Crystal; Theory; Result
SrSn(010)/Sc2O3(110) stack; r2SCAN+rVV10; "shortest film–substrate distance 2.44 Å; interfacial dipole 0.26 eV"
Ni2Si(101)/SrCuAs(11-20) stack; r2SCAN+rVV10; "shortest film–substrate distance 2.31 Å; interfacial dipole 1.65 eV"
P-6m2 NbN(10-10) on 4H SiC(10-10); r2SCAN+rVV10; "shortest film–substrate distance 1.54 Å; interfacial dipole 1.17 eV"
Fe4N(111)/hexagonal MoS2(0001) stack; r2SCAN+rVV10; "shortest film–substrate distance 2.30 Å; interfacial dipole -0.30 eV"
cubic GaN(110)/Cu3VSe4(110) stack; r2SCAN+rVV10; shortest film–substrate distance 1.95 Å
Pm-3m YAg(110) on Pnma SrV2O6(101); r2SCAN+rVV10; "shortest film–substrate distance 2.09 Å; interfacial dipole -0.61 eV"
Te(10-10)/InP(100) stack; r2SCAN+rVV10; "shortest film–substrate distance 2.49 Å; interfacial dipole -0.63 eV"
AlB2-type YSi2(10-11)/Sb2S3(100) stack; r2SCAN+rVV10; "shortest film–substrate distance 2.63 Å; interfacial dipole -0.25 eV"